Simulation summary

1. orthorhombic Fe3Co in Cmmm, No. 65: r2SCAN percentage change in lattice constant a for a volume change of 1% 0.36, axial strain ε_b (%) at a volume strain of 1% 0.32, percent c-axis strain at 1% volumetric strain 0.32